## Cu3Pt (P2/m, no. 10)
PBE results
density of states within about 0.2 eV of the Fermi energy: 0.395 states/eV per atom
⟨v_F⟩: 6.269 10⁵ m/s

## HfO4Si (Cmmm, no. 65)
PBE results
bulk modulus: 242 GPa

## Ti2Si3C5 (R3m)
LDA results
remark: doubtful: it includes the strain energy of another functional's geometry
heat of formation: 0.3 eV atom⁻¹

## HfTe2 (Pa-3, no. 205)
optB88-vdW results
Voigt–Reuss–Hill shear modulus: 26.46 GPa
Hill-averaged Young's modulus: 70.46 GPa
total energy relative to the octahedrally coordinated 1T polytype: 308.0 meV per atom
Voigt-Reuss-Hill Poisson ratio ν_VRH: 0.331
polycrystalline P-wave velocity: 3.626 km s⁻¹
transverse wave speed c_T in a polycrystalline solid: 1.821 km s⁻¹